Crystal	Space group	Case	Functional	Remark	Surface energy [J/m²]
LaZnPS	R$\bar{3}$m	(11$\bar{2}$0) slab, 8.6 Å thick film	DFT-r2SCAN	-	0.5
ErIr2Si2	I4/mmm	(100) surface, 4.0 Å film	DFT-HSE06	doubtful: it includes the strain energy of another functional's geometry	2.3
Ca$_{2}$RuRhO$_{6}$	C2/m	(110) slab, 5.9 Å thick film	SevenNet-0 (machine-learned potential)	-	1.1
KBaHgSb	F$\bar{4}$3m	(110) slab, 8.7 Å thick film	r²SCAN+rVV10	-	0.5
Rh$_{5}$Ni$_{4}$	I4/mmm	(001) slab, 5.5 Å thick film	DFT-PBEsol	-	2.6
WCr	Imma	(001) slab, 8.5 Å thick film	DFT-PBEsol	-	3.4
TiCu4	Pnma	(100) surface, 8.9 Å film	HISS	doubtful: it includes the strain energy of another functional's geometry	1.9
PtAgBi$_{2}$	P$\bar{3}$m1	(10$\bar{1}$0) slab, 3.8 Å thick film	DFT-HSE06	doubtful: it includes the strain energy of another functional's geometry	0.4